Computed values

- intermetallic MnFe2Ni3(010) slab (space group Amm2, no. 38), 5.2 Å film: BEEF-vdW DOS near EF (about ±0.2 eV) 1.113 states/eV per atom, highest spin moment of any atom 3.746 μ_B
- theta-TaN (space group P-6m2), (11-20) surface, 8.8 Å film: DFT (PBEsol) DOS near EF (about ±0.2 eV) 0.503 states/eV per atom
- intermetallic Cu5Zn2Al(100) slab (space group I4/mmm, no. 139), 7.4 Å film: DFT-LDA (remark: doubtful) DOS near EF (about ±0.2 eV) 0.380 states/eV per atom
- BaAg3In (space group I4mm), (100) surface, 7.5 Å film: r2SCAN+SOC DOS near EF (about ±0.2 eV) 0.576 states/eV per atom
- CaNiRuGe2 (space group I-4m2), (100) surface, 4.0 Å film: DFT (PBEsol) DOS near EF (about ±0.2 eV) 0.819 states/eV per atom
- intermetallic W2IrRh, (110)-oriented slab, about 8 Å thick, with Ni for the outermost Rh: HSE06 hybrid DFT DOS near EF (about ±0.2 eV) 0.555 states/eV per atom
- intermetallic NbW2Mo, (010)-oriented slab, about 9 Å thick (on the ordered crystal's own axes): HSE06 hybrid DFT DOS near EF (about ±0.2 eV) 0.533 states/eV per atom
- Sc2Pd2Ge (space group C2/c), (110) surface, 9.5 Å film: HSE06 hybrid DFT DOS near EF (about ±0.2 eV) 0.442 states/eV per atom
- SrRuPF (space group P4/nmm): DFT-LDA DOS near EF (about ±0.2 eV) 0.296 states/eV per atom
- intermetallic MgRh2Zn2(100) slab (space group P4/mbm, no. 127), 10.3 Å film: r2SCAN+SOC DOS near EF (about ±0.2 eV) 0.411 states/eV per atom
- Zr4N3 (space group I4/mmm), (100) surface, 6.8 Å film: r2SCAN+D3(BJ) DOS near EF (about ±0.2 eV) 0.486 states/eV per atom
- Ir2Ni, (001) film, about 12 Å thick ({110} on the underlying cubic axes), with Rh for the outermost Ir: r2SCAN meta-GGA DOS near EF (about ±0.2 eV) 1.351 states/eV per atom